Simulation summary

* Y2FeAl5Ga (I4mm): DFT (LDA) (remark: doubtful: it includes the strain energy of another functional's geometry) Y₂FeGa₆–Y₂FeAl₆ mixing energy (Fm-3m endmembers as reference) 2.536 meV/atom